Simulation summary

Within PBE0-D3(BJ)//ωB97X-D3(BJ), the reaction of RuCl4 with Si2H6 to form Ru(SiH3)Cl3 and SiH3Cl in the gas phase (remark: not checked against measurements; a ground state's spin is unsure; a species has a lower, rearranged form) is found to have a H(products) − H(reactants) at 298 K of -128.2 kJ mol⁻¹.
Within ωB97M(2)//PBE0-D3(BJ), the gas-phase reaction Al(CH3CH(CH2)CH3)I2 → Al(CH3CH(CH2)CH3)I + I (remark: not checked against measurements) is found to have a 298 K enthalpy of reaction of 345.0 kJ mol⁻¹.
Within r2SCAN-D4//ωB97X-D3(BJ), the gas-phase oxidative addition Rh(C2H4)Cp + SiH4 → RhH(C2H4)(SiH3)Cp (remark: the same calculation in ωB97M-V missed its lab check on transition metals' reaction enthalpies) is found to have a H(products) − H(reactants) at 298 K of -184.7 kJ mol⁻¹.
Within PBE0-D3(BJ), the gas-phase reaction Rh(hfac)(cod) + H2 → RhH(cod) + Hhfac (cod: 1,5-cyclooctadiene, hfac: hexafluoroacetylacetonato) (remark: not checked against measurements) is found to have a molar enthalpy of reaction, Δ_rH_m, at 298 K of 192.2 kJ mol⁻¹ and a ΔS_rxn at 298 K and 1 bar of 89 J/(mol K).
the ligand-exchange pathway from HfF4 + BH3 to HfHF3 + BH2F in the gas phase was studied in CCSD(T)//ωB97X-D3(BJ) (remark: not checked against measurements), where its H(products) − H(reactants) at 298 K equals 68.5 kJ mol⁻¹.
Within PW6B95-D3(BJ)//ωB97X-D3(BJ), the gas-phase ligand exchange Al(CH3)2Cl + Al(CH3)2Cl → Al(CH3)Cl2 + Al(CH3)3 (remark: not checked against measurements) is found to have a H(products) − H(reactants) at 298 K of 17.8 kJ mol⁻¹.
the gas-phase reaction AlH2(NHtBu) → AlH2(NH2) + Me2C=CH2 was studied in CCSD(T)//PBE0-D3(BJ) (remark: not checked against measurements), where its molar enthalpy of reaction, Δ_rH_m, at 298 K equals 58.2 kJ mol⁻¹.
the gas-phase reaction Al(CH3)ClI → AlI + CH3Cl was studied in r2SCAN+rVV10//PBE0-D3(BJ) (remark: not checked against measurements), where its 298 K enthalpy of reaction equals 312.4 kJ mol⁻¹.